First-principles data

an O vacancy with added N near the interface of amorphous Al2O3 on amorphous In3GaZn2O8, 5.2 Å into the amorphous Al2O3 from interface 1
functional: r2SCAN
remark: one site in one model; a nearby site is lower; a lower state of another sort isn't counted; a lower structure may be missing; not checked against measurements
defect passivation energy, N2 molecule reference, mid-gap Fermi level of amorphous In3GaZn2O8 (negative = energy released): 2.32 eV
passivation energy relative to NH3 less 3/2 H2, EF at midgap of amorphous In3GaZn2O8 (negative if exothermic): 3.31 eV